Simulation summary

compound	symmetry	functional	result
Ta$_4$AlS$_8$	P6$_3$/mmc, no. 194	r²SCAN	resistivity times mean free path along worst axis 68.0 ×10⁻¹⁶ Ω m²
CrBr$_2$·2H$_2$O	C2/m, no. 12	HSE	calculated least direct gap 2.95 eV
SnCl$_4$·2H$_2$O	Pbcn, no. 60	r²SCAN+SOC	valence spin splitting 0.00 meV; valence spin splitting coefficient α 0.00 eV Å; conduction spin splitting 0.00 meV; conduction spin splitting coefficient α 0.00 eV Å
Sr3UO6	P21/c	r²SCAN	elastic constant (C46) -5.2 GPa